When [Zr(C$_7$H$_3$NO$_4$)(OH)$_2$(H$_2$O)$_2$](aq) (pentagonal bipyramidal, singlet, ligand bound by 2 carboxyl O and 1 ring N; ligand, in any protonation state: dipicolinate) is calculated with B3LYP-D4/C-PCM with 12 explicit outer waters, the average bond distance between Zr and the carboxyl O of the ligand is 2.226 Å, the average Zr–N bond distance to the ligand ring is 2.350 Å, the mean Zr–O(hydroxo) distance is 2.020 Å, the mean bond length ⟨Zr–O$_w$⟩ is 2.283 Å, the number of solute–H···OH₂ hydrogen bonds to the outer waters is 6 and the number of H-bonds accepted from outer-shell waters is 5.